Ni$_2$ScLaSi$_2$ (11$\bar{2}$0) (P$\bar{3}$m1), 4.1 Å slab by HSE06 → work function φ 3.4 eV
Zn$_2$Zr$_3$La$_2$, (11$\bar{2}$0)-oriented film, ~8 Å thick, indexed on the ordered crystal's axes by BEEF-vdW → work function φ 3.5 eV